When Mn1 W1 [No. 221] is calculated with SCAN (remark: not the ground state; doubtful: it includes the strain energy of another functional's geometry), the formation energy is 0.26 eV per atom.